Calculations on a C atom (in C3H7O; bonded to H, O and 2 C) of reacted iPrOH (split into C3H7O (on Si) and H (on N)) on bare β-Si3N4(0001) (coverage 0.67 per nm²) with HSE06 ΔSCF on r2SCAN+rVV10 geometries (remark: not checked against measurements; the surface is metastable, as it has a lower form; other products may be lower) yield a C 1s BE shift referenced to C bonded to H, O and 2 C in gas-phase iPrOH of -0.71 eV.